Formula, Symmetry, Case, Method, Result
Ba2Ni3N2, "Aea2, No. 41", -, r2SCAN meta-GGA, ΔE_f -0.49 eV atom⁻¹
TlAgPbAs2S5, P-1, Fe on As's site, "r²SCAN+rVV10, against HSE06's band edges", "donor depth below E_c 1.66 eV; acceptor level above the VBM 1.47 eV; trap depth of the deepest defect level, relative to the nearest band edge 0.65 eV"
Pd2Al5, "P63/mmc, No. 194", -, r2SCAN meta-GGA, calculated energy band gap 0.00 eV
Ir2SnSb, "P-6m2, No. 187", -, r²SCAN+rVV10, total magnetic moment per atom 0.00 μ_B/atom
Ni2ZnSi2, "P-3m1, No. 164", -, r2SCAN meta-GGA, V/N 12.5 Å³/atom
PrRh2Si2, I4/mmm, -, r2SCAN meta-GGA, ΔE_f -1.14 eV atom⁻¹
Dion–Jacobson perovskite RbSr2Nb3O10, -, -, G0W0 with spin-orbit coupling, calculated energy band gap 3.31 eV
ZrAl2Ge, "I4/mmm, No. 139", -, r2SCAN meta-GGA, total magnetic moment per atom 0.00 μ_B/atom
Ba2Sb2O7, Imma, -, "r²SCAN for the defects, against the other code's G0W0 band edges", p-type doping limit above the G0W0 VBM 1.39 eV; depth of the n-type pinning level below the G₀W₀ quasiparticle CBM -0.61 eV
La2AlGe2, "Immm, No. 71", -, r2SCAN meta-GGA, shear modulus G 44 GPa; Young's modulus of elasticity 109 GPa
Fe3Co4Ga, P4/mmm, -, r2SCAN meta-GGA, E_form of the lowest-energy stoichiometric antisite pair -0.07 eV
LaYO2, R-3m, (11-23) surface, r2SCAN meta-GGA, surface formation energy 0.82 J m-2